{"formula": "monoclinic Ba2CaMgN8", "sg": "C2, no. 5", "xc": "PBEsol", "DOS within ~0.4 eV of EF [states/eV per atom]": 0.493}